Simulation summary

Crystal  Symmetry  System  Functional  Remark  Result  experiment
TaHfC  P3m1, #156  -  MACE-MPA-0 (machine-learned potential)  -  Hill-averaged shear modulus GH 75.30 GPa; Young's modulus E in the Hill approximation 198.2 GPa; C11 359.4 GPa; C12 121.5 GPa; C13 87.99 GPa; C33 311.7 GPa  -
Hg2SSe  Cm, #8  -  Stillinger-Weber (force field)  -  Hill-averaged shear modulus GH 21.29 GPa; Young's modulus E in the Hill approximation 57.05 GPa; polycrystalline Poisson's ratio ν (Hill average) 0.340; longitudinal wave speed cL in a polycrystal 3.312 km/s; polycrystalline transverse sound velocity 1.631 km/s; θD from elastic constants 182.7 K  -
rock-salt InN  Fm-3m  -  GFN1-xTB (tight binding)  -  Hill-averaged shear modulus GH 71.63 GPa; Young's modulus E in the Hill approximation 179.8 GPa; C11 284.6 GPa; C12 41.30 GPa; C44 49.50 GPa; polycrystalline Poisson's ratio ν (Hill average) 0.255  -
Cd3ZnSe4  Cm, #8  -  MACE-MPA-0 (machine-learned potential)  -  Hill-averaged shear modulus GH 15.00 GPa; Young's modulus E in the Hill approximation 40.28 GPa; polycrystalline Poisson's ratio ν (Hill average) 0.343; longitudinal wave speed cL in a polycrystal 3.463 km/s; polycrystalline transverse sound velocity 1.692 km/s; θD from elastic constants 185.3 K  -
Sc6AlN7  Immm, #71  -  SevenNet-0+D3(BJ) (machine-learned potential)  -  Hill-averaged shear modulus GH 117.3 GPa; Young's modulus E in the Hill approximation 298.4 GPa  -
MoNbN2  P321, #150  -  MACE-MPA-0 (machine-learned potential)  -  Hill-averaged shear modulus GH 40.21 GPa; Young's modulus E in the Hill approximation 115.7 GPa; C11 367.0 GPa; C12 341.0 GPa; C13 233.9 GPa; C33 476.9 GPa  -
GeSiC2  R3m, #160  -  GGA-PBE  -  Hill-averaged shear modulus GH 164.7 GPa; Young's modulus E in the Hill approximation 383.9 GPa; C11 440.3 GPa; C12 83.22 GPa; C13 51.02 GPa  -
hexagonal diamond Si  P63/mmc, #194  -  GGA-PBE  -  Hill-averaged shear modulus GH 61.13 GPa; Young's modulus E in the Hill approximation 149.1 GPa; energy relative to the diamond cubic phase 11.16 meV atom⁻¹; polycrystalline Poisson's ratio ν (Hill average) 0.220; Vickers hardness predicted by an empirical model 9.230 GPa  Si (Fd-3m): shear modulus 64 GPa (300 K), Young's modulus 162 GPa; Si (cubic, Fd-3m): Poisson's ratio 0.28; Si (diamond, Fd-3m): Knoop hardness 1150 kgf/mm², or 11.28 GPa (300 K)
Pt8Ga2Te  P4/mmm, #123  -  SevenNet-0 (machine-learned potential)  -  Hill-averaged shear modulus GH 26.74 GPa; Young's modulus E in the Hill approximation 76.05 GPa; C11 207.8 GPa; C12 152.8 GPa; C13 139.6 GPa; C33 193.4 GPa  -
Ta4Si3Ge  Cmmm, #65  -  PET-OMAD-S (machine-learned potential)  -  Hill-averaged shear modulus GH 63.23 GPa; Young's modulus E in the Hill approximation 169.8 GPa  -
Ge  -  -  GFN1-xTB (tight binding)  -  Hill-averaged shear modulus GH 33.88 GPa; Young's modulus E in the Hill approximation 87.44 GPa; relative energy E_rel (reference: P43212 structure) -157.1 meV atom⁻¹; polycrystalline Poisson's ratio ν (Hill average) 0.291; Vickers hardness predicted by an empirical model 5.115 GPa; longitudinal wave speed cL in a polycrystal 4.819 km/s  shear modulus 54.5 GPa (isotropic aggregate from single-crystal data), Young's modulus 130.3 GPa (298 K, quasi-isotropic), Poisson's ratio 0.28, microindentation hardness 800 kgf/mm² (single crystal), longitudinal speed of sound 5.18 km/s (293 K)
ScSbO4  I-4, #82  -  r2SCAN meta-GGA  -  Hill-averaged shear modulus GH 5.37 GPa; Young's modulus E in the Hill approximation 13.08 GPa; C11 23.25 GPa; C12 -7.18 GPa; C13 4.48 GPa  -
MgGeN2  R3m, #160  -  GGA-PBEsol  -  Hill-averaged shear modulus GH 69.97 GPa; Young's modulus E in the Hill approximation 179.8 GPa; C11 260.9 GPa; C12 94.61 GPa; C13 59.97 GPa  -
BaPbGe2O6  P4/mmm  -  SevenNet-0 (machine-learned potential)  -  Hill-averaged shear modulus GH 86.88 GPa; Young's modulus E in the Hill approximation 217.8 GPa; polycrystalline Poisson's ratio ν (Hill average) 0.254; longitudinal wave speed cL in a polycrystal 5.759 km/s; polycrystalline transverse sound velocity 3.308 km/s; θD from elastic constants 474.5 K  -
V2MnCoBi2  R3m, #160  -  GGA-PBE  -  Hill-averaged shear modulus GH 30.37 GPa; Young's modulus E in the Hill approximation 84.61 GPa; C11 168.1 GPa; C12 107.1 GPa; C13 115.0 GPa  -
NiAg  P4/mmm, #123  -  EAM (force field)  -  Hill-averaged shear modulus GH 37.53 GPa; Young's modulus E in the Hill approximation 102.5 GPa; C11 188.4 GPa; C12 80.05 GPa; C13 115.0 GPa; C33 147.2 GPa  -
InGaSb2  P3m1  -  GGA-PBE  doubtful  Hill-averaged shear modulus GH 22.59 GPa; Young's modulus E in the Hill approximation 56.95 GPa; C11 71.55 GPa; C12 26.06 GPa; C13 18.68 GPa; C33 86.94 GPa  -
Ta3NbN4O4  Cm  -  MACE-MPA-0 (machine-learned potential)  -  Hill-averaged shear modulus GH 63.34 GPa; Young's modulus E in the Hill approximation 171.3 GPa; polycrystalline Poisson's ratio ν (Hill average) 0.352; longitudinal wave speed cL in a polycrystal 6.085 km/s; polycrystalline transverse sound velocity 2.907 km/s; θD from elastic constants 404.3 K  -
Pd2RuPtSi8  Pmm2, #25  -  PET-OMat-S (machine-learned potential)  -  Hill-averaged shear modulus GH 9.48 GPa; Young's modulus E in the Hill approximation 27.81 GPa  -
β-NiMn  -  -  MACE-MPA-0 (machine-learned potential)  -  Hill-averaged shear modulus GH 67.32 GPa; Young's modulus E in the Hill approximation 177.0 GPa; C11 195.3 GPa; C12 141.3 GPa; C44 122.0 GPa; polycrystalline Poisson's ratio ν (Hill average) 0.315  -
Sr2PbTiO6  P4/mmm, #123  -  SevenNet-l3i5 (machine-learned potential)  -  Hill-averaged shear modulus GH 74.39 GPa; Young's modulus E in the Hill approximation 186.9 GPa; C11 245.1 GPa; C12 71.40 GPa; C13 66.84 GPa; C33 247.7 GPa  -
spinel MgRh2O4  -  -  GGA-PBE  -  Hill-averaged shear modulus GH 49.01 GPa; Young's modulus E in the Hill approximation 133.8 GPa; C11 211.8 GPa; C12 141.2 GPa; C44 61.11 GPa  -
Hf4NbN5  I4/mmm, #139  -  PET-MAD-S 1.6 (machine-learned potential)  -  Hill-averaged shear modulus GH 105.5 GPa; Young's modulus E in the Hill approximation 274.8 GPa; C11 396.4 GPa; C12 213.9 GPa; C13 97.69 GPa; C33 473.7 GPa  -
ScLuAl2O6  P-3m1, #164  -  MACE-MPA-0 (machine-learned potential)  -  Hill-averaged shear modulus GH 97.75 GPa; Young's modulus E in the Hill approximation 249.0 GPa; C11 289.7 GPa; C12 128.8 GPa; C13 136.0 GPa; C33 268.1 GPa  -
zinc blende SiGe  -  -  optB88-vdW  -  Hill-averaged shear modulus GH 54.15 GPa; Young's modulus E in the Hill approximation 130.1 GPa; C11 126.6 GPa; C12 45.55 GPa; C44 65.75 GPa  -
NbAs  I41md, #109  constrained to the NbP lattice  r2SCAN meta-GGA  -  Hill-averaged shear modulus GH 113.1 GPa; Young's modulus E in the Hill approximation 296.0 GPa; C11 402.8 GPa; C12 229.4 GPa; C13 191.7 GPa; C33 315.6 GPa  -
In3GaTe4  P3m1  -  MACE-MPA-0+D3(BJ) (machine-learned potential)  -  Hill-averaged shear modulus GH 12.20 GPa; Young's modulus E in the Hill approximation 30.99 GPa; C11 52.16 GPa; C12 20.45 GPa; C13 9.18 GPa; C33 31.23 GPa  -
ScGaAl2O6  R3, #146  -  MACE-MPA-0 (machine-learned potential)  -  Hill-averaged shear modulus GH 98.56 GPa; Young's modulus E in the Hill approximation 254.0 GPa; C11 364.7 GPa; C12 156.6 GPa; C13 112.6 GPa; C33 319.9 GPa  -
ZrWS8  P422, #89  -  PET-OMat-S (machine-learned potential)  -  Hill-averaged shear modulus GH 52.12 GPa; Young's modulus E in the Hill approximation 122.5 GPa; C11 158.6 GPa; C12 23.80 GPa; C13 14.29 GPa; C33 144.4 GPa  -
Mg2CuZnO4  P4/mmm, #123  -  MACE-MPA-0 (machine-learned potential)  -  Hill-averaged shear modulus GH 78.34 GPa; Young's modulus E in the Hill approximation 203.0 GPa; C11 235.7 GPa; C12 128.2 GPa; C13 125.6 GPa; C33 262.4 GPa  -
Al3Ti2  R-3m, #166  -  EAM (force field)  -  Hill-averaged shear modulus GH 20.93 GPa; Young's modulus E in the Hill approximation 57.03 GPa; C11 105.9 GPa; C12 59.19 GPa; C13 46.96 GPa; C33 103.7 GPa  -
In5GaN6  R3, #146  -  GFN1-xTB (tight binding)  -  Hill-averaged shear modulus GH 31.77 GPa; Young's modulus E in the Hill approximation 84.20 GPa; C11 125.7 GPa; C12 58.68 GPa; C13 52.50 GPa; C33 143.5 GPa  -